First-principles data

SrTiN2 (P-6m2)
functional: r²SCAN
formation energy: -0.52 eV/atom

hexagonal tantalum chromium nitride (Ta₂CrN₃) (P6̄)
functional: TPSS
magnetic moment: 0.19 μB/atom